Computed values

We ran GFN1-xTB (tight binding) on Al6AsP5 in P3m1 and found that its shear modulus (Hill average) is 35.52 GPa, its Young's modulus (Hill average) is 90.92 GPa, its elastic constant C11 is 121.6 GPa, its elastic constant C12 is 50.08 GPa, its elastic constant C13 is 34.59 GPa and its elastic constant C33 is 138.1 GPa.
When spinel tin(IV) nitride is calculated with GGA-PBEsol, the shear modulus (Hill average) is 98.34 GPa, the Young's modulus (Hill average) is 248.8 GPa, the elastic constant C11 is 263.5 GPa, the elastic constant C44 is 129.5 GPa and the Vickers hardness (empirical estimate) is 14.85 GPa. As measured, it has a shear modulus of 64 GPa (γ, spinel, nanoindentation) and a Vickers hardness of 11 GPa (γ, spinel).